DFT results

crystal & case & functional & remark & initial-state Ga 1s core-level binding energy shift relative to the Ga average in the defect-free film [eV] & initial-state chemical shift of the Ga 1s XPS binding energy from the same atom's defect-free value [eV] \\
\hline
InGaZnO$_4$ (amorphous, low density, 5.24 g/cm³) & Ga atom (bonded to 4 O; 3.88 Å from the defect) at an O vacancy (charge +2; the missing O was bonded to 2 Ga and 1 Zn; nearest metals Ga at 2.2 Å, Zn at 2.3 Å, Ga at 2.6 Å, Zn at 3.0 Å and Ga at 3.3 Å) & r2SCAN & not checked against measurements; a learned potential made the glass; the structure isn't a minimum in HSE06; includes a lasting rearrangement of the glass; without the cell's charged background, about 0.2 eV higher per unit of positive charge; with the core hole its sign may differ & 0.32 & -0.12 \\
amorphous form of Ga$_2$O$_3$ & Ga atom (bonded to 5 O; 2.44 Å from the defect) at interstitial H (charge -1; as H on metal; nearest metals Ga at 1.6 Å, Ga at 2.4 Å, Ga at 2.6 Å, Ga at 2.9 Å and Ga at 2.9 Å) & r2SCAN & not checked against measurements; a learned potential made the glass; the structure isn't a minimum in HSE06; usually not the lowest form at this charge; without the cell's charged background, about 0.2 eV higher per unit of positive charge; with the core hole its sign may differ & -0.18 & 0.06 \\
amorphous indium-gallium oxide (1:5 In:Ga) & Ga atom (bonded to 4 O; 3.45 Å from the defect) at interstitial H (charge -1; as a hydroxyl; nearest metals Ga at 2.5 Å, In at 2.5 Å, Ga at 2.5 Å, Ga at 2.8 Å and In at 2.9 Å) & r2SCAN & not checked against measurements; a learned potential made the glass; metals trap two of the electrons, and in HSE06 such forms are almost never as stable as charge +1; without the cell's charged background, about 0.2 eV higher per unit of positive charge; with the core hole its sign may differ & -0.20 & -0.08 \\
amorphous In-Ga-Zn oxide (In:Ga:Zn = 1:3:2) & Ga atom (bonded to 4 O; 3.59 Å from the defect) at interstitial H (charge +1; as a hydroxyl; nearest metals Ga at 2.3 Å, Zn at 2.4 Å, Ga at 3.3 Å, Zn at 3.3 Å and Zn at 3.4 Å) & r2SCAN & not checked against measurements; a learned potential made the glass; without the cell's charged background, about 0.2 eV higher per unit of positive charge; with the core hole its sign may differ & -0.09 & -0.04 \\